According to DFT-HSE06, C_{B}–v_{B} in h-BN (at the measured lattice, charge 0, spin 1, about Cs symmetry, nucleus: B with 3 N at 1.39 to 1.47 Å, 3.95 Å from the atom with the most spin) (remark: not fully relaxed; in a test radical the isotropic part was over 25% off the all-electron value) has an isotropic ¹¹B hyperfine coupling constant of -6.45 MHz and a ¹¹B anisotropic hyperfine constant b (A∥ = a + 2b) of 3.33 MHz.